Computed values

Calculations on a rhodium-for-gallium substitution (RhGa) in β-gallium(III) oxide [C2/m] (charge +2, spin 1, on the Ga site with 6 O at a mean 2.00 Å, about Cs symmetry, nucleus: O with 3 Ga at 1.93 to 2.18 Å and 1 Rh at 1.94 Å, 1.94 Å from the atom with the most spin) with hybrid DFT (HSE06) yield a N<sub>p</sub>↑ − N<sub>p</sub>↓ in the atom's PAW sphere of 0.045 electrons.

With RPBE//rev-vdW-DF2, we obtain for the formation of CoCl* and Cl* from CoCl<sub>2</sub>* on the Co/Si-terminated CoSi(100) slab with I preadsorbed at an areal density of 5.1 nm⁻² (lateral cell area: 1.17 nm²) (remark: this method puts whole depositions too far uphill; the layer rearranges into a higher form than its reference, and a lower one may exist; the search may have missed a lower arrangement of the layer) a ΔE of reaction with adsorbates at infinite separation of 0.15 eV.

Calculations on the reaction SiH4* → SiH3* + H* on Si-terminated tetragonal MoSi2(112) precovered with 16.9 F per nm² (1.24 nm² cell) with RPBE//rev-vdW-DF2 (remark: the surface itself rearranges; the layer rearranges into a higher form than its reference, and a lower one may exist; the layer has a lower arrangement that the search missed; may include a further rebuilding of the surface) yield a reverse activation barrier from the separately adsorbed products of 1.32 eV.

Calculations on Pca21 Hf<sub>0.5</sub>Zr<sub>0.5</sub>O<sub>2</sub> with N replacing 1.56% of the anions and F replacing 1.56% of the anions (mechanically free, single SQS configuration Hf<sub>16</sub>Zr<sub>16</sub>O<sub>62</sub>NF, uniform polarization flip, spacer layers turn polar and polar layers turn into spacers) with DFT-PBEsol (remark: the same calculation in r2SCAN+rVV10 missed its lab check; another path to the same state is lower; real films switch at far lower fields) yield an intrinsic coercive field from the maximum slope of the switching path, forward of 17.5 MV/cm and a backward intrinsic coercive field (maximum-slope estimate from the switching path) of 13.5 MV/cm.

With r²SCAN + T-matrix, we obtain for a magnesium-for-gallium substitution (MgGa) in indium gallium zinc oxide (ZnInGaO<sub>4</sub>) [R3m] (ordered approximant, net defect charge -1 e) (remark: not checked against measurements; the defect's scattering is probably a little low; a charged defect's resonance can depend on the cell's size; the real, disordered material conducts heat much less well) a minimum resonant phonon-scattering frequency, sharp or broad, from the phase shifts δ(ω) of 2.6 THz.

With hybrid DFT (HSE06), we obtain for an osmium-for-aluminum substitution (OsAl) in wurtzite aluminum nitride [P6<sub>3</sub>mc] (total magnetic moment 1 μB for q = +2 and 0 μB for q = +1) a configuration coordinate displacement ΔQ for the +2/+1 transition of 1.57 amu^½ Å and a maximum atomic displacement between charge states +2 and +1 of 0.09 Å.

With DD-PBE0 on HSE06 geometries, we obtain for Ru on Zr's site in monoclinic ZrO2 [P21/c] (charge +2, spin 1, about C1 symmetry, nucleus: O with 1 Ru at 2.01 Å and 3 Zr at 2.21 to 2.34 Å, 2.01 Å from the atom with the most spin) (remark: the ground state is unsure) an isotropic part of the ¹⁷O hyperfine tensor of -2.72 MHz, an A<sub>dip</sub>(¹⁷O) (A∥ = A<sub>iso</sub> + 2A_dip) of 4.53 MHz, a nuclear quadrupole coupling constant of ¹⁷O of -6.73 MHz and a net unpaired spin inside the atomic Voronoi polyhedron of 0.051 electrons.

Calculations on an O atom (bonded to 1 Ga and 3 Zn; 3.75 Å from the defect) at interstitial H (charge +1; as a hydroxyl; nearest metals Ga at 2.5 Å, Zn at 2.6 Å, In at 3.0 Å, Zn at 3.0 Å and Zn at 3.1 Å) in amorphous In-Ga-Zn oxide (In:Ga:Zn = 1:3:6) with LAK on r²SCAN geometries (remark: such values missed their lab check; a learned potential made the glass) yield a ¹⁷O NMR quadrupolar coupling parameter C_Q of -1.93 MHz.

Calculations on V_N defect in the interface region of Al<sub>2</sub>O<sub>3</sub> on GaN(0001) (3.5 Å into the GaN from interface 2, the N face, (000-1), of GaN against Al2O3, total charge +2, reaction: H in the N vacancy → the vacancy + H on a nearby anion) with HSE06 + transition-state theory with a kT/h prefactor (remark: one path at one site in one model; not checked against measurements) yield a decadic logarithm of the forward rate constant in 1/s, corrected for zero-point energy, at 125 °C of -18.1, a decadic logarithm of the forward rate constant in 1/s, corrected for zero-point energy, at 400 °C of -5.2, a log10 of the ZPE-corrected reverse rate constant in s⁻¹ at 125 °C of -2.3 and a log10 of the ZPE-corrected reverse rate constant in s⁻¹ at 400 °C of 4.2.

With HSE06 ΔSCF on r²SCAN+rVV10 geometries, we obtain for a C atom (in C5HF6O2; bonded to H and 2 C) of reacted hexafluoroacetylacetone (enol) (split into C5HF6O2 (on In) and H (on O)) on fluorinated bixbyite In2O3(111), with 3.4 bridging F per nm² (coverage 0.56 per nm²) (remark: its lab check passed, but had no case like this; other products may be lower) a C 1s core ionization energy (relative to the vacuum level of the surface with no adsorbate, calibrated using one experimental peak) of 290.47 eV.

With DD-r²SCAN, we obtain for the complex formed by an aluminum-for-germanium substitution and a nitrogen-for-oxygen substitution (AlGe–NO) in rutile germania [P4<sub>2</sub>/mnm] (ground-state structure at each charge state q) (remark: depends on the cell's size; not checked against measurements) a defect relaxation volume in charge state +4 at E<sub>F</sub> = E<sub>VBM</sub> of 14.8 Å³, a relaxation volume in charge state +4 with the Fermi level at the conduction band minimum of 48.3 Å³, a formation energy shift per percent of tensile biaxial (001) strain, q = +4, at E<sub>F</sub> = E<sub>V</sub> of -402 meV/%, a dE_f/dε for uniaxial stress ∥ [100] (ε > 0 in tension, q = +4, E<sub>F</sub> = E<sub>VBM</sub>, min. over orientations) of -173 meV/% and a max ∂E<sub>form</sub>/∂ε for [100] uniaxial stress, tension positive, maximum taken over orientations, charge state q = +4, ε<sub>F</sub> = VBM of -37 meV/%.

With RPBE//rev-vdW-DF2, we obtain for atomic Cl on mixed-terminated (Ni/Si) NiSi(111) precovered with 1.7 CH<sub>2</sub>CHCH<sub>2</sub> species per nm² (lateral cell area: 1.16 nm²) (remark: the same calculation in rev-vdW-DF2 missed its lab check on clean surfaces) an energy of adsorption (negative = exothermic) of -3.50 eV and a weakening of adsorption relative to the clean surface (positive if weaker) of -0.05 eV.

Calculations on adsorbed Cl on Si-precovered (15.3 nm⁻²) Ni-terminated δ-Ni<sub>2</sub>Si(100) (cell axes ordered b < a < c) (lateral cell area: 1.05 nm²) with RPBE//rev-vdW-DF2 (remark: the same calculation in rev-vdW-DF2 missed its lab check on clean surfaces) yield an energy of adsorption (negative = exothermic) of -3.13 eV and a weakening of adsorption relative to the clean surface (positive if weaker) of -0.05 eV.

With HSE06 ΔSCF on r²SCAN+rVV10 geometries, we obtain for a C atom (bonded to 3 H and Si; one of 2 alike) of intact adsorbed SiMe2(NMe2)2 on bare Cu2O(111) (coverage 0.81 per nm²) (remark: its lab check passed, but had no case like this; another termination may be more stable; the surface is metastable, as it has a lower form) a C 1s core ionization energy (relative to the vacuum level of the surface with no adsorbate, calibrated using one experimental peak) of 289.76 eV.

With DFT (r2SCAN), we obtain for an O atom (bonded to 4 Zn; 2.96 Å from the defect) at interstitial H (charge -1; as a hydroxyl; nearest metals Zn at 2.4 Å, Zn at 2.4 Å, Zn at 2.5 Å, Zn at 2.6 Å and Zn at 2.6 Å) in amorphous In-Zn oxide (In:Zn = 1:5) (remark: not checked against measurements; a learned potential made the glass; it may ionize in a larger cell; metals trap two of the electrons, and in HSE06 such forms are almost never as stable as charge +1; includes a lasting rearrangement of the glass; without the cell's charged background, about 0.2 eV higher per unit of positive charge; with the core hole its sign may differ) an O 1s binding energy shift in the initial-state approximation, relative to the O mean in the pristine film of 0.40 eV and an O 1s binding energy shift without final-state effects, relative to the same atom in the absence of the defect of 0.16 eV.

Calculations on SiH3SiH2 adsorbed on Si-terminated CoSi2(111) precovered with 1.3 iPr-amd per nm² (1.49 nm² cell, iPr-amd: N,N'-diisopropylacetamidinate) with optB88-vdW//rev-vdW-DF2 (remark: the same calculation in rev-vdW-DF2 missed its lab check on clean surfaces) yield a formation energy w.r.t. SiH<sub>4</sub>(g) + H<sub>2</sub>(g) of -0.70 eV.